First-principles data

## hydrogen interstitial close to the amorphous Al₂O₃/amorphous In₃GaZn₂O₈ interface, 3.2 Å into the amorphous Al2O3 from interface 1, bonded to 1 O at charge +1, bonded to 3 Al at charge -1
HISS results
remark: one site in one model; shallow levels aren't counted
only stable charge state within the gap of amorphous In₃GaZn₂O₈: 1 e

## missing O atom with F added, near the boundary of amorphous HfO₂ on amorphous In₃GaZn₂O₈, 2.9 Å into the amorphous In3GaZn2O8 from interface 1
DFT (r2SCAN) results
remark: one site in one model; shallow levels aren't counted
only stable charge state within the gap of amorphous In₃GaZn₂O₈: 1 e